## aqueous species Sn(C₃H₄N₂)(OH)(H₂O)₂⁺, distorted seesaw, singlet, ligand bound by 1 ring N, protonated at ring N; ligand, in any protonation state: pyrazole
ωB97M-V/SMD//B3LYP-D4 with no outer waters results
Wiberg bond order of the Sn–N(ring) bond: 0.44
tin–hydroxo Wiberg bond order (WBO): 0.64
lowest Sn–OH2 Wiberg bond index: 0.21
highest WBI among the Sn–H2O bonds: 0.22